Relaxed structures from a DFT study of interstitial C near the interface of SiO2 on 4H-SiC(1-100)

They can include metastable forms and reference structures, such as a clean host or a free molecule. Learned potentials proposed many of the starting structures, and made any amorphous part.

A periodic cell (C161H8O138Si224), relaxed in HSE06:
531
Lattice="12.3112 10.0772 0 -12.3112 10.0772 0 -0.1149 0.7693 25.09" pbc="T T T"
Si -4.684 5.168 0.196
Si 4.53 5.28 0.187
C -4.543 7.072 0.204
C 7.774 7.069 0.208
C -7.701 7.194 0.163
C 4.612 7.193 0.168
H -9.278 10.028 0.187
H 3.042 10.025 0.181
Si -4.678 15.242 0.205
Si 4.532 15.359 0.185
Si 1.481 5.292 0.327
C 1.495 7.182 0.253
Si 1.483 15.366 0.323
C 1.491 17.256 0.25
Si -1.562 5.143 0.369
C -1.566 7.035 0.381
Si -1.558 15.221 0.376
C -1.562 17.113 0.39
Si 3.027 2.785 1.133
C -3.159 4.54 1.143
Si -9.253 7.761 1.138
Si -6.143 7.771 1.061
Si 3.061 7.761 1.141
Si 6.172 7.771 1.062
Si -6.217 12.769 1.147
Si 6.101 12.77 1.149
Si 3.032 12.863 1.124
C -3.156 14.617 1.149
C -6.235 14.655 1.062
C 6.078 14.655 1.062
Si -0.016 2.645 1.172
Si -3.125 2.695 1.242
C -0.009 4.533 1.186
C 3.036 4.678 1.195
Si -3.096 7.756 1.208
Si -0.028 7.758 1.194
Si 9.218 7.756 1.215
C -9.269 9.629 1.21
C -0.075 9.637 1.204
C 3.048 9.629 1.205
C -6.145 9.655 1.171
C -3.121 9.652 1.192
C 6.173 9.654 1.173
C 9.194 9.651 1.199
Si -0.014 12.724 1.166
Si -3.126 12.772 1.238
C -0.005 14.61 1.188
C 3.039 14.755 1.192
Si -0.025 17.834 1.202
C -0.075 19.712 1.212
C 1.529 2.086 2.041
Si -7.72 10.28 2.031
Si 1.502 10.271 2.044
Si 4.597 10.28 2.027
C -7.762 12.178 2.012
C 1.534 12.163 2.031
C 4.554 12.179 2.008
C -1.567 2.079 2.084
Si -10.812 10.27 2.055
Si -4.649 10.267 2.097
Si -1.589 10.262 2.1
Si 7.666 10.267 2.104
Si 10.724 10.261 2.111
C -4.682 12.163 2.071
C -1.567 12.156 2.076
C 7.634 12.163 2.081
Si -6.201 5.218 2.881
Si -3.134 5.211 2.925
Si 6.107 5.218 2.881
C -6.164 7.117 2.859
C 3.053 7.138 2.926
C 6.15 7.117 2.86
Si -3.133 15.289 2.928
C 3.052 17.215 2.926
Si -0.031 5.199 2.956
Si 3.042 5.251 2.956
C -3.108 7.107 2.956
C -0.028 7.1 2.95
Si -0.027 15.277 2.958
Si 3.046 15.328 2.954
C -3.105 17.184 2.963
C -0.025 17.177 2.959
Si -1.572 2.703 3.843
Si 1.509 2.706 3.822
C -4.67 4.594 3.809
C -1.587 4.59 3.822
C 1.508 4.595 3.848
C 4.582 4.601 3.81
Si -4.652 7.734 3.816
Si -1.568 7.731 3.839
Si 1.511 7.747 3.826
Si 7.661 7.736 3.821
Si -7.71 7.752 3.788
Si 4.603 7.753 3.785
C -10.814 9.634 3.832
C -7.721 9.64 3.811
C -4.65 9.622 3.85
C 1.499 9.635 3.819
C 4.596 9.641 3.805
Si -7.746 12.787 3.801
Si -4.669 12.784 3.826
Si -1.573 12.781 3.833
Si 1.514 12.784 3.812
Si 4.571 12.788 3.798
Si 7.65 12.784 3.838
C -4.673 14.672 3.806
C -1.585 14.668 3.821
C 1.512 14.673 3.846
C 4.585 14.678 3.809
Si -1.566 17.809 3.847
Si 1.512 17.824 3.834
C -1.581 9.62 3.852
C 7.666 9.624 3.858
C 10.733 9.62 3.866
Si -0.035 0.184 4.731
C -0.033 2.081 4.716
Si -9.268 10.261 4.705
Si -6.194 10.264 4.711
Si -3.116 10.259 4.727
Si -0.036 10.262 4.71
Si 3.048 10.262 4.69
Si 6.12 10.265 4.712
Si 9.2 10.259 4.743
C -9.272 12.157 4.704
C -6.207 12.158 4.69
C -3.122 12.156 4.702
C -0.03 12.159 4.7
C 3.044 12.158 4.693
C 6.109 12.158 4.695
C 9.197 12.156 4.724
Si -4.659 5.225 5.591
Si -1.582 5.224 5.599
Si 1.497 5.226 5.619
Si 4.579 5.228 5.584
C -7.719 7.124 5.575
C -4.653 7.117 5.593
C -1.575 7.114 5.609
C 1.504 7.12 5.606
C 4.592 7.124 5.572
C 7.657 7.12 5.597
Si -4.665 15.306 5.587
Si -1.583 15.303 5.597
Si 1.501 15.304 5.617
Si 4.584 15.306 5.585
C -1.574 17.193 5.618
C 1.505 17.198 5.615
Si -0.044 2.705 6.488
Si 3.031 2.704 6.473
C -3.114 4.594 6.486
C -0.052 4.595 6.499
C 3.042 4.596 6.496
Si -6.187 7.745 6.477
Si -3.114 7.741 6.489
Si -0.041 7.743 6.494
Si 3.052 7.743 6.475
Si 6.121 7.747 6.477
C -9.273 9.631 6.484
C -6.19 9.632 6.482
C -3.113 9.629 6.493
C -0.042 9.631 6.477
C 3.042 9.631 6.462
C 6.121 9.634 6.484
C 9.203 9.633 6.513
Si -6.201 12.782 6.455
Si -3.123 12.785 6.467
Si -0.043 12.785 6.469
Si 3.038 12.785 6.461
Si 6.115 12.783 6.462
Si 9.202 12.782 6.497
C -6.204 14.671 6.465
C -3.12 14.675 6.475
C -0.05 14.674 6.492
C 3.048 14.675 6.492
C 6.113 14.67 6.469
Si -3.115 17.823 6.496
Si -0.04 17.819 6.507
Si 3.053 17.819 6.486
C -0.04 19.707 6.504
Si 1.498 10.265 7.338
Si 4.575 10.265 7.347
C -7.735 12.156 7.327
C -4.662 12.158 7.339
C -1.587 12.164 7.348
C 1.495 12.158 7.339
C 4.577 12.158 7.325
C -1.569 2.088 7.402
C 1.486 2.077 7.36
Si -10.814 10.26 7.38
Si -7.732 10.259 7.358
Si -4.65 10.264 7.365
Si -1.575 10.267 7.367
Si 7.658 10.266 7.377
Si 10.742 10.265 7.404
C 7.654 12.158 7.354
C -6.177 7.117 8.247
C 6.123 7.122 8.25
Si -6.207 15.307 8.232
Si 6.113 15.303 8.237
Si -3.112 5.228 8.265
Si -0.062 5.226 8.28
Si 3.039 5.224 8.28
C -3.11 7.119 8.266
C -0.051 7.118 8.276
C 3.049 7.118 8.26
Si -3.122 15.311 8.253
Si -0.062 15.302 8.274
Si 3.046 15.3 8.278
C -3.118 17.203 8.272
C -0.051 17.194 8.289
C 3.054 17.194 8.271
Si 1.474 2.694 9.128
C -4.664 4.596 9.099
C 1.474 4.585 9.147
Si -7.7 7.726 9.15
Si -4.644 7.749 9.15
Si 1.501 7.746 9.128
Si 4.596 7.741 9.145
C -7.724 9.611 9.124
C -4.637 9.634 9.138
C -1.572 9.633 9.142
C 1.487 9.632 9.101
C 4.57 9.622 9.115
Si -7.734 12.786 9.078
Si -4.669 12.787 9.103
Si -1.602 12.796 9.117
Si 1.481 12.78 9.107
Si 4.576 12.788 9.079
Si 7.653 12.786 9.121
C -4.673 14.675 9.085
C 1.48 14.665 9.136
Si -1.568 2.714 9.191
C -1.594 4.61 9.218
C 4.591 4.604 9.169
Si -1.589 7.748 9.173
Si 7.654 7.753 9.153
C -10.821 9.624 9.16
C 7.657 9.638 9.151
C 10.743 9.634 9.183
C -1.604 14.684 9.189
C 4.598 14.673 9.166
Si -1.593 17.82 9.189
Si 1.502 17.813 9.153
C -9.272 12.123 9.91
C -6.217 12.147 9.945
C 3.048 12.143 9.93
C 6.094 12.148 9.949
Si -9.26 10.223 10.01
Si -6.189 10.263 9.986
Si -3.095 10.276 10.028
Si -0.037 10.284 9.998
Si 3.023 10.257 9.963
Si 6.096 10.268 9.993
Si 9.199 10.274 10.047
C -3.137 12.158 9.986
C -0.076 12.174 9.98
C 9.186 12.158 10.018
C -0.025 2.094 10.115
Si -0.034 20.339 10.093
Si -4.67 5.237 10.846
Si -4.683 15.316 10.83
Si 1.465 5.233 10.912
C -7.657 7.097 10.941
C -4.63 7.137 10.934
C 1.501 7.12 10.899
C 7.649 7.139 10.936
C 4.612 7.154 10.945
Si 1.475 15.284 10.909
C 1.508 17.182 10.924
Si 4.619 5.241 10.98
Si -1.599 5.271 11.026
C -1.587 7.178 10.993
Si -1.603 15.309 11.004
Si 4.632 15.272 10.984
C -1.612 17.209 10.998
Si -9.288 12.778 11.606
C 3.014 4.593 11.738
Si 3.017 12.717 11.695
Si 6.068 12.75 11.697
Si -6.261 12.759 11.694
C -3.2 4.573 11.791
Si 3.029 7.738 11.78
Si -6.137 7.8 11.834
Si 0.005 7.789 11.793
Si 6.138 7.817 11.835
C -9.241 9.561 11.791
C -6.165 9.676 11.752
C -3.044 9.703 11.822
C 0.132 9.679 11.835
C 2.855 9.653 11.789
C 6.053 9.687 11.764
C 9.189 9.69 11.832
Si -0.076 12.741 11.787
Si -3.129 12.759 11.756
Si 9.204 12.765 11.788
C -6.124 14.635 11.838
C -3.209 14.639 11.761
C 3.005 14.613 11.753
Si -0.036 17.81 11.813
Si 3.093 17.76 11.774
Si -0.022 2.753 11.933
C -0.059 4.655 11.937
Si -3.13 7.832 11.864
C 6.201 14.622 11.851
C -0.043 14.652 11.902
Si -3.159 17.889 11.869
C -0.029 19.683 11.891
C 1.498 10.36 12.03
C 1.478 11.752 12.244
Si -7.718 10.281 12.64
Si -4.641 10.339 12.649
C -7.806 12.173 12.577
C -4.725 12.204 12.608
C 4.537 12.178 12.638
C 7.601 12.196 12.617
C 1.608 2.05 12.656
C -1.586 2.079 12.712
Si -10.746 10.217 12.689
Si 4.478 10.296 12.662
Si 7.602 10.333 12.657
C -1.606 12.16 12.662
Si -1.477 10.305 12.79
Si 10.744 10.281 12.789
O -3.631 4.947 13.145
O -3.627 15.023 13.113
O 3.217 6.947 13.221
O 3.228 16.978 13.222
O -0.048 7.13 13.293
O -0.053 17.103 13.294
Si 2.965 5.348 13.439
Si 2.992 15.379 13.441
O -5.916 7.509 13.464
O 6.367 7.517 13.461
O -3.335 7.575 13.492
Si -5.167 14.529 13.494
Si 7.142 14.519 13.523
O -3.359 17.646 13.5
Si 0.074 5.535 13.619
Si 0.088 15.505 13.601
H -1.659 2.464 13.739
H -1.6 12.595 13.667
O -5.001 12.918 13.848
O 2.124 2.52 13.936
O 7.313 12.904 13.852
H -7.675 9.834 14.047
H 4.532 9.783 14.041
Si -8.549 12.87 14.113
O 1.548 5.241 14.192
O -10.569 9.717 14.219
O -4.684 9.742 14.165
O 7.581 9.735 14.173
O 1.568 15.207 14.173
O 3.986 4.421 14.303
Si -4.64 8.118 14.325
Si 7.644 8.111 14.327
O -1.452 9.767 14.343
Si 4.086 12.896 14.277
O 4.094 14.544 14.283
O 10.818 9.812 14.359
Si 1.262 11.535 14.379
O 1.909 9.98 14.547
O 2.558 12.503 14.593
O -0.92 5.166 14.839
O -0.909 15.129 14.812
O -5.703 15.21 14.819
O 6.58 15.128 14.873
O -8.08 12.195 15.477
O 4.873 12.393 15.577
O 2.842 17.844 15.747
Si 1.794 19.092 15.669
O 2.881 7.785 15.801
O 7.676 7.847 15.921
O -4.636 7.863 15.92
Si 1.842 9.04 15.854
Si -1.087 9.399 15.89
Si -1.103 19.508 15.891
O 0.298 8.546 16.01
O 0.265 18.627 15.969
Si -0.892 4.738 16.4
Si -0.906 14.75 16.387
Si -6.134 15.246 16.372
Si 6.198 15.3 16.435
O -1.237 3.157 16.467
O 5.16 6.425 16.53
O -7.128 6.49 16.482
O -1.297 13.188 16.51
O -2.315 8.639 16.587
O -2.328 18.785 16.627
O -9.989 10.119 16.744
O 11.542 10.744 16.749
Si -8.265 7.566 16.832
O -0.843 10.683 16.821
Si 4.075 7.555 16.888
Si -8.048 12.937 16.914
Si 4.437 12.977 17.032
O -6.753 13.875 16.963
O 3.029 3.876 17.119
O 0.56 4.956 17.115
O -4.667 5.307 17.079
O -7.642 9.067 17.087
O 2.328 10.009 17.078
O 3.065 13.837 17.096
O 0.562 14.957 17.084
O -4.748 15.308 17.145
O -2.017 5.516 17.235
Si -3.771 8.368 17.234
Si 8.527 8.366 17.238
O 4.733 9.043 17.153
O -2.054 15.57 17.162
O 5.574 14.078 17.307
Si -0.569 2.066 17.456
Si -0.59 12.1 17.47
O 0.982 2.445 17.702
Si -8.681 10.178 17.712
O 0.977 12.457 17.654
Si 1.6 3.936 17.84
Si 1.623 13.937 17.797
Si 3.74 10.147 17.869
O -8.076 11.667 17.921
Si -3.423 5.567 18.024
O 7.796 9.641 17.977
O -4.482 9.659 17.963
O 4.329 11.652 17.964
Si -3.44 15.613 17.996
O 3.304 17.216 18.212
O 3.312 7.162 18.265
O -3.629 17.215 18.32
O -3.625 7.167 18.352
O -1.233 2.14 18.918
O -1.199 12.213 18.951
O -3.408 14.455 19.149
O -3.451 4.385 19.15
O -9.083 9.629 19.182
O 1.856 14.343 19.347
O 1.852 4.33 19.383
O 3.465 9.619 19.375
Si -4.261 10.218 19.505
Si 8.024 10.207 19.514
Si 3.427 8.013 19.639
Si -8.941 8.051 19.55
O -2.692 9.81 19.648
O 9.593 9.798 19.652
O -4.391 11.877 19.786
O 7.891 11.87 19.79
O 4.874 7.632 20.228
O -7.468 7.803 20.15
Si -3.719 13.338 20.315
Si 8.556 13.34 20.313
O -0.583 8.186 20.361
O -0.587 18.262 20.351
Si -1.016 2.178 20.521
O 2.117 7.665 20.486
O -5.273 9.33 20.471
O 7.013 9.314 20.477
Si -0.988 12.25 20.55
O 2.113 17.736 20.456
Si -1.612 9.39 20.767
Si 1.253 14.417 20.845
Si -1.621 19.463 20.759
Si 1.23 4.351 20.872
O 0.206 3.109 21.007
O 0.438 5.762 21.041
O 0.235 13.176 21.036
O 0.455 15.83 20.996
O -2.395 2.814 21.068
Si 0.646 7.369 21.074
Si -6.182 8.091 21.076
Si 6.154 8.054 21.111
O -0.756 10.735 21.083
O 11.538 10.742 21.054
O -2.369 12.89 21.089
Si 0.647 17.439 21.053
O -5.369 6.694 21.259
O 7.016 6.697 21.297
O -4.487 14.263 21.445
O 7.788 14.267 21.441
O 2.467 14.246 21.939
O 2.444 4.149 21.959
O -2.608 8.968 21.959
O 9.712 8.956 21.962
Si -4.509 5.654 22.172
Si -4.457 15.714 22.196
O -3.068 6.426 22.365
O -3.016 16.483 22.4
O -6.816 8.371 22.531
O 0.64 7.898 22.588
O 5.517 8.365 22.558
O 0.648 17.96 22.571
Si -2.926 7.889 23.082
O -9.375 8.976 23.138
O 2.945 8.973 23.139
Si -2.901 17.959 23.094
Si 2.744 4.511 23.506
Si 2.751 14.594 23.494
Si -7.836 8.938 23.624
Si 4.482 8.938 23.633
O -4.995 5.471 23.722
Si 1.414 8.795 23.663
O -11.556 10.291 23.7
O 0.767 10.302 23.704
O -4.968 15.53 23.735
Si 1.405 18.862 23.656
O 4.092 5.422 23.77
O -7.349 10.501 23.757
O 4.965 10.503 23.762
O 4.096 15.505 23.766
O 1.458 5.421 23.92
O -4.299 8.238 23.923
O 8.033 8.229 23.928
O -1.821 10.946 23.912
O 10.49 10.944 23.915
O -4.668 10.98 23.879
O 7.649 10.973 23.881
O 1.462 15.495 23.915
H -1.627 5.497 24.049
O -1.657 8.111 24.067
H -1.617 15.571 24.058
O -1.634 18.199 24.079
Si -0.332 1.03 24.584
O 2.857 3.265 24.579
Si -0.331 11.112 24.579
Si -6.142 11.198 24.57
Si 6.175 11.198 24.573
Si -3.244 11.285 24.618
Si 9.069 11.282 24.625
O 2.866 13.347 24.568
O -0.094 2.646 24.786
O -0.094 12.728 24.779
O -6.357 12.805 24.759
O 5.968 12.805 24.762
O -3.233 12.904 24.828
O 9.079 12.901 24.834
